{"formula": "C6I6", "sg": "P21/c", "case": "-2.25% biaxial strain in the (001) plane", "xc": "LDA", "reciprocal of the direction-averaged inverse hole effective mass [m0]": 1.465}
{"formula": "monoclinic BeTe2Zn", "sg": "Pm", "xc": "optPBE-vdW", "reciprocal of the direction-averaged inverse hole effective mass [m0]": 0.348}
{"formula": "MgAl2GeN4", "sg": "I-42m", "xc": "LDA", "remark": "doubtful", "reciprocal of the direction-averaged inverse hole effective mass [m0]": 0.729}
{"formula": "monoclinic Ba2HfSe4", "sg": "P21/m", "case": "[100], [010] shear strain component = +2.25%", "xc": "PBEsol", "reciprocal of the direction-averaged inverse hole effective mass [m0]": 1.163, "strain energy per atom [meV per atom]": 0.146, "shear stress τ [GPa]": 0.069}
{"formula": "monoclinic Al2GaN4Y", "sg": "C2/m", "xc": "HSE06", "remark": "doubtful", "reciprocal of the direction-averaged inverse hole effective mass [m0]": 0.479}
{"formula": "rhombohedral Cu3NbSeTe3", "sg": "R3m", "xc": "r2SCAN", "reciprocal of the direction-averaged inverse hole effective mass [m0]": 0.414, "G_H [GPa]": 23.68, "Hill-averaged Young's modulus [GPa]": 58.09, "second-order elastic constant C11 [GPa]": 70.58, "second-order elastic constant C12 [GPa]": 21.72}
{"formula": "GeH3Cl", "sg": "Cmc21", "case": "at 1 GPa", "xc": "rev-vdW-DF2", "remark": "doubtful", "reciprocal of the direction-averaged inverse hole effective mass [m0]": 1.194}
{"formula": "rhombohedral ordered Sn0.5Ge0.5Sc2S4", "sg": "R3m", "case": "in the unit cell of SnGeSc4Se8", "xc": "r2SCAN", "reciprocal of the direction-averaged inverse hole effective mass [m0]": 1.265}